Calculated properties

Calculations on monoclinic AlSi3As [#9] with HSE06 yield a calculated minimum vertical gap between the valence and conduction bands of 1.71 eV, a calculated density of 2.86 g/cm3 and an energy relative to competing phases of 210 meV atom⁻¹.
Calculations on monoclinic MgTi2O2(AsO4)2 [#14] with an independent-particle absorption spectrum (r²SCAN, shifted to HSE06's gap) yield a Δn at 589 nm of 0.171, a RI at 589 nm of 1.92 and a calculated blueshift of the optical absorption onset from the electronic band gap of 0.12 eV.
Calculations on Pt5TlAs [P4/mmm] with r²SCAN, for the best-conducting or the mean polarisation yield a lowest plasmon energy (best-conducting or mean polarization) of 20.02 eV.
Calculations on BiSI [P3m1] with r²SCAN+rVV10 yield a m*_DOS,e of 1.83 mₑ, a smallest principal value of the conduction-band effective mass tensor of 1.25 mₑ, a maximum directional electron effective mass of 1.89 mₑ, an energy separation to the next conduction band at the CBM of 0.71 eV, a hole DOS mass of 5.35 mₑ and a m_h* along the lightest direction of 0.85 mₑ.
With r2SCAN, we obtain for TiTc [Pm-3m] a ρ(300 K) for 8 nm × 8 nm wire from r2SCAN of 15.4 μΩ·cm.
With r²SCAN with spin-orbit coupling, we obtain for trigonal NaBaLaI6 [#143] a spin splitting at the bottom of the conduction band with the r2SCAN meta-GGA of 0.000 meV, a spin splitting at the top of the valence band with the r2SCAN meta-GGA of 0.000 meV, a Rashba coupling strength α_R at the bottom of the conduction band in r2SCAN of 0.00 eV Å, a Rashba parameter at the VBM (r2SCAN) of 0.02 eV Å and a valley splitting Δ_v of the valence band edge at the r²SCAN level of 0.000 meV.
Calculations on Ti2NbH2 [I4/mmm] with r2SCAN yield a volume of 11.2 A^3/atom.
Calculations on trigonal K2Nb2WO9 [#156] (gap: HSE06) with the Bethe-Salpeter equation (on r²SCAN's bands, from HSE06's gap) yield an energy of the lowest optically active exciton (with E_g from HSE06) of 3.16 eV.
Calculations on rhombohedral Lu2ZrS [#166] with r2SCAN yield a largest atom-resolved magnetic moment of 0.35 μB, a magnetization of 0.00 T, an abs((N_↑ − N_↓)/(N_↑ + N_↓)) at E_F of 0.0 % and an energy by which FM order is favored over the best competing order of -6.2 meV per magnetic atom.
Calculations on Li2Au [P6/mmm] with r2SCAN yield a magnetization M of 0.00 μB/atom.
With r2SCAN, we obtain for SrPb4Be16Ti4O29 [Cm] a magnetization M of 0.00 μB/atom.
Calculations on trigonal Mo2BTeSe4 [#156] with r²SCAN+D4 yield a calculated density of 6.47 g/cm3 and an energy relative to competing phases of 62 meV atom⁻¹.
Calculations on rhombohedral LiAl(BF4)F3 [#146] with r²SCAN+rVV10 (remark: without LO-TO splitting) yield a maximum zone-center phonon frequency (no LO-TO splitting) of 1146 cm⁻¹.
With r²SCAN+rVV10, we obtain for monoclinic Na2TiSe3 [#12] a magnetization M of 0.00 μB/atom.
Calculations on rhombohedral CuAu2Sn3Sb3 [#160] with r2SCAN yield an average C_abs/V of a small sphere in water (λ = 700–1350 nm) of 2.3 μm² per μm³ and an average C_abs/V of a small sphere in water (λ = 400–700 nm) of 7.9 μm² per μm³.
With r²SCAN+rVV10, we obtain for orthorhombic CsCuSe4 [#19] a calculated bandgap of 1.28 eV.
Calculations on hexagonal SrZnGe [#194] with r²SCAN+rVV10 yield a spectral bandwidth of optical hyperbolicity of 0.00 eV, a chroma √(a*² + b*²) of 11, a L* value of 78, an a* of -3, a b* color value (+ yellow, − blue) of 11 and a fraction of incident solar radiation absorbed by a flat surface of 53 %.
Calculations on hexagonal NaAlSi2C3 [#194] with an independent-particle absorption spectrum (r²SCAN+rVV10, shifted to HSE06's gap) yield a Δn at 589 nm of 0.135, a RI at 589 nm of 2.59 and a calculated blueshift of the optical absorption onset from the electronic band gap of 0.73 eV.
Calculations on hexagonal CsLuCl3 [#194] with r²SCAN+rVV10 yield a magnetization M of 0.00 μB/atom.
With PBEsol, quasi-harmonic to first order, we obtain for tetragonal LiGe [#88] an orientationally averaged linear TEC α at T = 300 K (GGA-PBEsol) of 20.7 ×10⁻⁶ K⁻¹, a thermodynamic Gruneisen parameter γ_th from PBEsol at T = 300 K of 1.15 and an α_V B_T (300 K, PBEsol) of 2.57 MPa/K.
Calculations on monoclinic NaLuHg2O4 [#15] with r2SCAN yield a volume of 15.8 A^3/atom.
With r2SCAN, we obtain for KOsO3 [Pm-3m] a calculated density of 7.81 g/cm3, an energy relative to competing phases of 43 meV atom⁻¹ and an energy of cohesion of 4.93 eV per atom.
Calculations on cubic U3Fe3Sb4 [#220] with PBEsol yield a heat of formation of -0.26 eV per atom.
Calculations on tetragonal LaIrSiH [#129] with r2SCAN yield a phonon-limited resistivity at 300 K along the most conductive direction (r2SCAN) of 42.97 μΩ·cm.